First-principles data

Ga6 S1 Se2 Te3 (space group Cm, #8), neutral Se vacancy (site 2 of 2), relative to the pure elements, supercell of 36 atoms by HSE06+D3(BJ) (remark: doubtful: it includes the strain energy of another functional's geometry) → formation energy 3.62 eV
Cu3 Mn1 O4 (space group Fmmm, #69) by WC → density of states within about 0.4 eV of the Fermi level 0.483 states/eV per atom, spin polarisation near the Fermi level 13.73 %, largest spin moment on one atom 3.442 μB
Cd1 Cu2 Sn1 Te4 (space group I-42m, #121), I on the Te site, site fraction 1/16 by DFT-PBEsol → substitution energy 0.12 eV
NbTe2, sheet by DFT-PBEsol → computed band gap 0.00 eV
Pb1 Rh1 Sn1 (space group Ima2, #46) by OFR2 → density of states within about 0.4 eV of the Fermi level 0.491 states/eV per atom
C2 P2 Ti3 V1 (space group P3m1, #156), neutral C vacancy (next to 6 Ti), relative to the pure elements, supercell of 32 atoms by r2SCAN+D3(BJ) → formation energy 2.80 eV
Na1 O8 P3 (space group C2/m, #12) by hybrid DFT (HSE06) → volume 11.5 Å³/atom
La6 Ru2 Zn1 (space group C2/m, #12) by DFT (r2SCAN) → lattice constant a 10.47 Å, lattice constant b 5.303 Å, lattice constant c 9.243 Å, density 7.222 g/cm³, mean distance to the nearest neighbour 2.781 Å, β of the conventional cell 99.47 °
Fe2 Rh1 Ti1 (space group F-43m, #216) by PBEsol+DMFT → largest lasting moment of a d shell in the paramagnet 2.573 μB, largest instantaneous moment of a d shell 2.788 μB
Ge4 Si1 Sn1(100) slab (space group I-4m2, #119), H-terminated 6.1 Å slab by hybrid DFT (HSE06) → electron affinity 3.03 eV
Fe2Pd8Au, (001) film, about 12 Å thick (on the ordered crystal's own axes), with Pt for the outermost Pd by WC → net magnetic moment 0.81 μB/atom
Rh3 Ru4(0001) slab (space group P63/m, #176), thickness t = 10.7 Å by PET-OMat-S (machine-learned potential) → surface energy 2.39 J/m2
Mo1 Si6 Zr2(001) slab (space group C222, #21), thickness t = 13.4 Å by DFT-PBEsol → work function 3.44 eV
As2 Cs2 Hg1 K2 (space group R-3m, #166), neutral As vacancy, relative to the pure elements, supercell of 28 atoms by BLYP (remark: doubtful: it includes the strain energy of another functional's geometry) → formation energy 2.58 eV
MnCo5Ni2 (space group P4/mmm), neutral Ni vacancy (next to 12 Co), 32-atom cell by DFT (r2SCAN) → mean outward shift of the defect site's first shell of neighbours -0.045 Å, largest shift of a host atom 0.049 Å
Hf1 Nb1 Ta1 (space group I4mm, #107) by PET-MAD-S 1.6 (machine-learned potential) → bulk modulus 119 GPa
fluorite-type cobalt disilicide (space group Fm-3m, #225), Cd on the Co site, site fraction 1/16 by r2SCAN+rVV10 → substitution energy 3.75 eV
In2 La1 Mg1 Pd4 (space group R-3m, #166) by DFT-PBEsol → lowest optical phonon at the zone centre (negative if imaginary) 51.75 cm⁻¹
Pd2 Se2 Y7 (space group Imm2, #44) by r2SCAN+D3(BJ) → density of states within about 0.4 eV of the Fermi level 0.824 states/eV per atom
Au2 Pt1(0001) slab (space group P-3m1, #164), thickness t = 14.1 Å by TM (remark: doubtful: it includes the strain energy of another functional's geometry) → surface energy 1.31 J/m2
Ni5 Rh3 (space group I-4m2, #119), neutral Rh vacancy (next to 10 Ni and 2 Rh), 32-atom simulation cell by DFT-PBEsol → density of states within about 0.4 eV of the Fermi level 1.646 states/eV per atom, spin polarisation near the Fermi level -22.50 %, net spin moment of the cell 16.49 μB, largest spin moment on one atom 0.721 μB
Ruddlesden–Popper Sr3Ti2O7, Ag on the Ti site, 10% Ag-doped by DFT (r2SCAN) (remark: doubtful) → net spin moment of the cell 1 μB
Al1 Au1 (space group P4/nmm, #129), neutral Au vacancy, 32-atom simulation cell by DFT-PBEsol → density of states within about 0.4 eV of the Fermi level 0.261 states/eV per atom
TiTaCr4 (space group F-43m), Mn substituting for Ti, 1 in 4 by r2SCAN+rVV10 → substitution energy 1.00 eV
B1 Cu1 O2 (space group I-42d, #122) by DFT (r2SCAN) → computed smallest direct gap 1.276 eV
Bi1 In2 Mg1 (space group P4/mmm, #123), neutral C at an interstitial site, 32-atom simulation cell by hybrid DFT (HSE06) → density of states within about 0.4 eV of the Fermi level 0.364 states/eV per atom
Au9 Mg2 (space group P-1, #2), neutral Au vacancy (site 1 of 5), 33-atom simulation cell by hybrid DFT (HSE06) → density of states within about 0.4 eV of the Fermi level 0.229 states/eV per atom
Cl3 Rb1 Sr1 (space group P4/mbm, #127) by hybrid DFT (HSE06) → volume 34.5 Å³/atom
LiScI4 (space group C2/m), S substituting for I (next to 1 Li and 2 Sc), 1 in 24 by DFT (LDA) → computed widest gap near the Fermi level 1.197 eV, computed gap between filled and empty levels 0.000 eV
C1 Nb1 Ti2 (space group C2/m, #12) by PET-OMat-S (machine-learned potential) → shear modulus (Hill average) 42.89 GPa, Young's modulus (Hill average) 116.8 GPa, Poisson's ratio (Hill average) 0.361, longitudinal speed of sound in a polycrystal 5.847 km/s, transverse speed of sound in a polycrystal 2.726 km/s, elastic Debye temperature 375.3 K
Cd1 Cs2 Ge1 O3 S1 (space group P1, #1) by SCAN+rVV10 (remark: doubtful: it includes the strain energy of another functional's geometry) → formation energy -1.60 eV/atom
lithium bromide (LiBr) (space group P42/mnm, #136), S on the Br site, site fraction 1/16 by PET-OMat-S (machine-learned potential) → substitution energy 2.62 eV